DFT results

optB86b-vdW run on CaRhSiN (P4/nmm), N_{Si}^{0} center, supercell size: 32 atoms finished: N(E) within ~0.4 eV of EF = 0.183 states/eV per atom
r²SCAN+D3(BJ) run on W3VS6Se2 (Imm2), P substituting for S (next to 3 W), 1 in 12 finished: energy of substitution = 2.04 eV